DFT results

PBEsol gives AlGa4Rh (space group I4/mcm, #140) a density of states within about 0.4 eV of the Fermi energy of 0.355 states/eV per atom. r2SCAN+rVV10 gives Ni3Ti5 (space group Im-3m, #229) (remark: doubtful: the average over energy may be far from the value at the Fermi level itself, and can even change the other way) a density of states within about 0.4 eV of the Fermi energy of 1.425 states/eV per atom. HISS predicts that Pt7Cu (space group Fm-3m) has a density of states within about 0.4 eV of the Fermi energy of 0.762 states/eV per atom. r2SCAN gives a neutral Ge vacancy defect (5-fold site) in Ge2Ir2La (space group P4/nmm, #129) (30 atoms/cell) a density of states within about 0.4 eV of the Fermi energy of 0.507 states/eV per atom.